Calculated properties

Task: estimate the transition-state theory on r2SCAN+rVV10 result for the etch step (*Si)Ge(OH)3 + HF(g) + H2O(g) → *SiH + GeF(OH)3(g) + H2O(g) (HF breaking the last Ge-Si back bond, with H2O as the proton's relay) on Si(111) whose top-layer Si atoms each carry one H (lateral cell area of 1.15 nm²) (remark: this method missed its lab check on barriers).
Answer: log10 of the rate constant of crossing the barrier in s⁻¹ (from the adsorbed state, 25 °C) -24.5, log10 of the rate constant of crossing the barrier in s⁻¹ (from the adsorbed state, 250 °C) -9.0 and log10 of the rate constant of crossing the barrier in s⁻¹ (from the adsorbed state, 600 °C) -0.8

Task: estimate the transition-state theory on ωB97M-V//r2SCAN+rVV10 result for the reaction SnH4(g) + H* → SnH3* + H2(g) (exchange with a surface group; the two bonds swap partners) at a surface Ge atom next to Ge on H-covered Si(001)-2×1 (2.36 nm² cell) (remark: not checked against measurements).
Answer: log10 of the rate constant of crossing the barrier in s⁻¹ (from the adsorbed state, 800 °C) 2.0

Q: What does transition-state theory on HSE06-D3(BJ)//r2SCAN+rVV10 with a ωB97M-V cluster correction give for the reaction O-H* + SiH3(NiPr2) → O-SiH2(NiPr2)* + H2 (first ligand exchange) on a-SiO2 slab with a surface OH concentration of 4.1 per nm² (periodic cell with a 1.45 nm² cross section) (remark: r2SCAN+rVV10 missed its lab check on barriers; one patch of a glass that a learned potential made)?
A: The log10 of the rate constant of crossing the barrier in s⁻¹ (from the adsorbed state, 100 °C) is -6.7, the log10 of the rate constant of crossing the barrier in s⁻¹ (from the adsorbed state, 200 °C) is -2.6, the log10 of the rate constant of crossing the barrier in s⁻¹ (from the adsorbed state, 300 °C) is 0.2 and the log10 of the rate constant of crossing the barrier in s⁻¹ (from the adsorbed state, 400 °C) is 2.1.